Computed values

- scheelite-type KTcO4: r²SCAN heat of formation -1.92 eV per atom [measured: formation enthalpy = -1035.1 kJ/mol, or -1.788 eV/atom (298 K)]
- Ti5Zn2Ga5 [C2/m]: rMS-RPBEl (remark: doubtful: it includes the strain energy of another functional's geometry) heat of formation -0.41 eV per atom
- BaPdS2 [Cmcm]: r²SCAN heat of formation -1.45 eV per atom
- NbC2 [P63/mmc]: PET-OMAD-S (machine-learned potential) (remark: doubtful: it relaxed to a cell whose proportions differ from the given one's by over 8%) heat of formation 0.66 eV per atom